GFN1-xTB (tight binding) predicts that substitutional yttrium on the titanium site (Y_Ti) in corundum-type titanium sesquioxide (space group R-3c) (1 in 16) has an average DOS within approximately ±0.4 eV of the Fermi level of 1.538 states/eV per atom. DFT-r2SCAN gives NbMnRu2 (space group C2/m) an average DOS within approximately ±0.4 eV of the Fermi level of 0.515 states/eV per atom, a spin polarisation in the vicinity of the Fermi level of 53.36 % and a highest spin moment of any atom of 3.647 μB. DFT-PBEsol gives substitutional gallium on the zinc site (Ga_Zn) in rhombohedral Co3ZnC (space group R-3m) (1 in 7) an average DOS within approximately ±0.4 eV of the Fermi level of 0.946 states/eV per atom, a spin polarisation in the vicinity of the Fermi level of -24.16 %, a M_tot per cell of 6.169 μB and a highest spin moment of any atom of 0.340 μB. DFT-PBEsol gives a neutral platinum vacancy (V_Pt) (site 2 of 3) in tetragonal Ca2Pt4ZnSi3 (space group P-4m2) (40-atom cell) an average DOS within approximately ±0.4 eV of the Fermi level of 0.487 states/eV per atom. DFT-r2SCAN predicts that rhombohedral ordered Sn0.25Ge0.75 (space group R3m) has an average DOS within approximately ±0.4 eV of the Fermi level of 0.056 states/eV per atom. GFN1-xTB (tight binding) predicts that Bi substituting for Si (next to 4 C) in Si2C (space group I-4m2) (1 in 20) has an average DOS within approximately ±0.4 eV of the Fermi level of 0.170 states/eV per atom. HISS gives substitutional niobium on the scandium site (Nb_Sc) in cubic ScFe4Ga (space group F-43m) (1 in 4) an average DOS within approximately ±0.4 eV of the Fermi level of 0.338 states/eV per atom, a spin polarisation in the vicinity of the Fermi level of -23.49 % and a highest spin moment of any atom of 3.017 μB. OFR2 predicts that a neutral chromium vacancy (V_Cr) in tetragonal TaMo2CrN2 (space group P4mm) (24-atom cell) has an average DOS within approximately ±0.4 eV of the Fermi level of 0.463 states/eV per atom, a spin polarisation in the vicinity of the Fermi level of -8.19 %, a M_tot per cell of 5.823 μB and a highest spin moment of any atom of 2.337 μB. DFT-r2SCAN gives a neutral gallium vacancy (V_Ga) in tetragonal Ti2MnRh2CuGa2 (space group P-4m2) (32-atom cell) an average DOS within approximately ±0.4 eV of the Fermi level of 0.487 states/eV per atom. DFT-r2SCAN gives substitutional niobium on the tungsten site (Nb_W) in hexagonal Hf2W2C3Si (space group P6_3/mmc) (8.33% Nb) an average DOS within approximately ±0.4 eV of the Fermi level of 0.336 states/eV per atom. DFT-HSE06 gives Zn substituting for Al in Ti3AlC (space group Pm-3m) (1 in 8) an average DOS within approximately ±0.4 eV of the Fermi level of 0.437 states/eV per atom. DFT-r2SCAN gives a neutral silicon vacancy (V_Si) (site 3 of 3) in tetragonal Ca2Pt3ZnSi4 (space group P-4m2) (40-atom cell) an average DOS within approximately ±0.4 eV of the Fermi level of 0.356 states/eV per atom. DFT-PBEsol gives a neutral Ge vacancy (next to 4 Si) in Ge3Si7C2 (space group Cm) (36-atom cell) an average DOS within approximately ±0.4 eV of the Fermi level of 0.145 states/eV per atom. rVV10 predicts that TiMo2S6 (space group Cm) has an average DOS within approximately ±0.4 eV of the Fermi level of 0.439 states/eV per atom. v2-sregTM predicts that substitutional lead on the germanium site (Pb_Ge) in hexagonal Sc4GeN3 (space group P6_3/mmc) (1 in 6) has an average DOS within approximately ±0.4 eV of the Fermi level of 0.196 states/eV per atom. HISS predicts that CeRu2P2 (space group I4/mmm) has an average DOS within approximately ±0.4 eV of the Fermi level of 0.311 states/eV per atom. DFT-PBEsol gives a neutral silver vacancy (V_Ag) (next to 2 Ag, 3 Al and 7 Zn) in monoclinic Ag3Zn4Al2 (space group C2/m) (36-atom cell) an average DOS within approximately ±0.4 eV of the Fermi level of 0.317 states/eV per atom. MS-B86bl predicts that Sn substituting for Al (3-fold site) in Ba2Al (space group P-62m) (11.1% Sn) has an average DOS within approximately ±0.4 eV of the Fermi level of 1.107 states/eV per atom. vdW-DF3-opt2 gives a neutral scandium vacancy (V_Sc) (next to 3 P and 3 S) in triclinic Sc6P2S3O (space group P-1) (36-atom cell) an average DOS within approximately ±0.4 eV of the Fermi level of 0.373 states/eV per atom. DFT-r2SCAN predicts that substitutional nickel on the platinum site (Ni_Pt) in tetragonal RuPtAl2 (space group P4/mmm) (1 in 8) has an average DOS within approximately ±0.4 eV of the Fermi level of 0.178 states/eV per atom. DFT-HSE06 gives a neutral nickel vacancy (V_Ni) (site 2 of 4) in tetragonal TiNi9Sb2 (space group P4/mmm) (48-atom cell) an average DOS within approximately ±0.4 eV of the Fermi level of 0.394 states/eV per atom. DFT-r2SCAN predicts that monoclinic TaNb2MoW2 (space group C2/m) has an average DOS within approximately ±0.4 eV of the Fermi level of 0.715 states/eV per atom and a ΔE_mix vs. P2/m TaNb2Mo3 and P2/m TaNb2W3 of -1.111 meV per atom. DFT (LDA) gives a neutral Te vacancy (site 5 of 7) in WV3SeTe7 (space group Cm) (36-atom cell) an average DOS within approximately ±0.4 eV of the Fermi level of 0.594 states/eV per atom, a spin polarisation in the vicinity of the Fermi level of 2.18 %, a M_tot per cell of 7.06 μB and a highest spin moment of any atom of 0.967 μB. HISS gives Pb substituting for Ge (site 2 of 3) in LaYRh2Ge4 (space group C2/m) (1 in 16) an average DOS within approximately ±0.4 eV of the Fermi level of 0.270 states/eV per atom.